complex formation in water (C5H7O2⁻ + [Sc(H2O)7]³⁺ ⇌ [Sc(C5H7O2)(H2O)5]²⁺ + 2 H2O), ligand, in any protonation state: acetylacetonate | LC-ωPBE-D3(BJ)/SMD//B3LYP-D4 with no outer waters (remark: the same calculation in ωB97M-V/SMD missed its lab check; the method's mean absolute error on like measurements is 8.8 log units) | log10 of the association constant at 25 °C: 21.9
aqueous equilibrium [HfF6]²⁻ + F⁻ ⇌ [HfF7]³⁻ | r²SCAN-D4/SMD//B3LYP-D4 with no outer waters (remark: the same calculation in ωB97M-V/SMD missed its lab check; the method's mean absolute error on like measurements is 8.8 log units) | log10 of the association constant at 25 °C: -1.8
the aqueous equilibrium [Ni(H2O)6]²⁺ + N2H4 ⇌ [Ni(N2H4)(H2O)5]²⁺ + H2O, ligand, in any protonation state: hydrazine | ωB97M-V/SMD//B3LYP-D4 with 12 explicit outer waters (remark: this method missed its lab check; the method's mean absolute error on like measurements is 1.8 log units) | log10 of the association constant at 25 °C: 4.5 | standard free energy of reaction (ΔG°_r, 25 °C): -25.9 kJ mol⁻¹
formation of [Pd(C3H4N2)(H2O)3]²⁺ from [Pd(H2O)4]²⁺ and C3H4N2 in aqueous solution with release of H2O, ligand, in any protonation state: imidazole | PBE0-D3(BJ)/SMD//B3LYP-D4 with no outer waters (remark: the same calculation in ωB97M-V/SMD missed its lab check; the method's mean absolute error on like measurements is 8.8 log units) | log10 of the association constant at 25 °C: 14.2
reaction [InF5(H2O)]²⁻ + F⁻ ⇌ [InF6]³⁻ + H2O in aqueous solution | PBE0-D3(BJ)/SMD//B3LYP-D4 with no outer waters (remark: the same calculation in ωB97M-V/SMD missed its lab check; the method's mean absolute error on like measurements is 8.8 log units) | log10 of the association constant at 25 °C: 7.4
reaction of [Ga(H2O)6]³⁺ with CH3S⁻ in water to give [Ga(CH3S)(H2O)5]²⁺ and H2O, ligand, in any protonation state: methanethiolate | PBE0-D3(BJ)/SMD//B3LYP-D4 with 12 explicit outer waters (remark: the same calculation in ωB97M-V/SMD missed its lab check; the method's mean absolute error on like measurements is 2.2 log units; a structure keeps a stray imaginary mode) | log10 of the association constant at 25 °C: 6.9
the aqueous equilibrium [CuF(H2O)5]⁺ + F⁻ ⇌ [CuF2(H2O)4] + H2O | PBE0-D3(BJ)/SMD//B3LYP-D4 with no outer waters (remark: the same calculation in ωB97M-V/SMD missed its lab check; the method's mean absolute error on like measurements is 8.8 log units) | log10 of the association constant at 25 °C: 13.0
formation of [Bi(C2H3N3)(H2O)7]³⁺ from [Bi(H2O)8]³⁺ and C2H3N3 in water with loss of H2O, ligand, in any protonation state: 1,2,4-triazole | r²SCAN-D4/SMD//B3LYP-D4 with 12 explicit outer waters (remark: the same calculation in ωB97M-V/SMD missed its lab check; the method's mean absolute error on like measurements is 1.9 log units) | log10 of the association constant at 25 °C: 0.7
the aqueous equilibrium [Pt(H2O)4]²⁺ + C3H3N2⁻ ⇌ [Pt(C3H4N2)(OH)(H2O)2]⁺ + H2O, ligand, in any protonation state: imidazole | r²SCAN-D4/SMD//B3LYP-D4 with no outer waters (remark: the same calculation in ωB97M-V/SMD missed its lab check; the method's mean absolute error on like measurements is 8.8 log units) | log10 of the association constant at 25 °C: 37.1
complexation equilibrium [Mg(H2O)6]²⁺ + HO2⁻ ⇌ [Mg(HO2)(H2O)5]⁺ + H2O in water, ligand, in any protonation state: peroxide | ωB97M-V/SMD//B3LYP-D4 with 12 explicit outer waters (remark: this method missed its lab check; the method's mean absolute error on like measurements is 1.8 log units) | log10 of the association constant at 25 °C: 3.3 | standard free energy of reaction (ΔG°_r, 25 °C): -18.9 kJ mol⁻¹
aqueous binding of C2H6O7P2²⁻ to [Sr(H2O)9]²⁺ yielding [Sr(C2H6O7P2)(H2O)5] + 4 H2O, ligand, in any protonation state: 1-hydroxyethane-1,1-diphosphonate | ωB97M-V/SMD//B3LYP-D4 with no outer waters (remark: this method missed its lab check; the method's mean absolute error on like measurements is 8.1 log units) | log10 of the association constant at 25 °C: 11.1 | standard free energy of reaction (ΔG°_r, 25 °C): -63.2 kJ mol⁻¹
the aqueous equilibrium [Co(H2O)6]²⁺ + C2H7NO ⇌ [Co(C2H7NO)(H2O)4]²⁺ + 2 H2O, ligand, in any protonation state: ethanolamine | PBE0-D3(BJ)/SMD//B3LYP-D4 with no outer waters (remark: the same calculation in ωB97M-V/SMD missed its lab check; the method's mean absolute error on like measurements is 8.8 log units) | log10 of the association constant at 25 °C: 7.2
formation of [Ru(CH4N2S)(H2O)5]³⁺ from [Ru(H2O)6]³⁺ and CH4N2S in water with loss of H2O, ligand, in any protonation state: thiourea | PBE0-D3(BJ)/SMD//B3LYP-D4 with 12 explicit outer waters (remark: the same calculation in ωB97M-V/SMD missed its lab check; the method's mean absolute error on like measurements is 2.2 log units; a structure keeps a stray imaginary mode) | log10 of the association constant at 25 °C: 6.9
aqueous binding of C4H2O4²⁻ to [Cu(H2O)6]²⁺ yielding [Cu(C4H2O4)(H2O)3] + 3 H2O, ligand, in any protonation state: maleate | PBE0-D3(BJ)/SMD//B3LYP-D4 with 12 explicit outer waters (remark: the same calculation in ωB97M-V/SMD missed its lab check; the method's mean absolute error on like measurements is 2.2 log units) | log10 of the association constant at 25 °C: 7.9
complexation equilibrium [Co(H2O)6]²⁺ + C3H3N2⁻ ⇌ [Co(C3H4N2)(OH)(H2O)4]⁺ + H2O in water, ligand, in any protonation state: imidazole | ωB97M-V/C-PCM//B3LYP-D4 with no outer waters (remark: the same calculation in ωB97M-V/SMD missed its lab check) | log10 of the association constant at 25 °C: 14.1
the aqueous equilibrium [Cu(H2O)4]⁺ + C3H3N2⁻ ⇌ [Cu(C3H4N2)(OH)] + 3 H2O, ligand, in any protonation state: pyrazole | PBE0-D3(BJ)/SMD//B3LYP-D4 with no outer waters (remark: the same calculation in ωB97M-V/SMD missed its lab check; the method's mean absolute error on like measurements is 8.8 log units) | log10 of the association constant at 25 °C: 20.5